Cr₂NiRh (P4/mmm) by r²SCAN -> ε_2 at 0.5 eV excluding the intraband (Drude) term 65, ε_2 at 0.75 eV excluding the intraband (Drude) term 58, ε_2 at 1 eV excluding the intraband (Drude) term 42, ε_2 at 1.25 eV excluding the intraband (Drude) term 48, ε_2 at 1.5 eV excluding the intraband (Drude) term 28, ε_2 at 2 eV excluding the intraband (Drude) term 25